Crystal & System & Method & Remark & Shortest bond length O-Ru [Å] & Longest bond length O-Ru [Å] & Bond length O-W (to the adsorbate) [Å] \\
\hline
Ru(0001) with one hcp-bound O atom per four top-layer Ru atoms (2×2 periodicity) & surface O atom (bonded to 3 Ru, and to W of the adsorbate; level with the adsorbate-free surface's top heavy atom) beside intact adsorbed WOCl4, coverage 0.99 per nm² & r2SCAN+rVV10 & at best metastable, as a reacted form is lower & 2.03 & 2.07 & 2.02 \\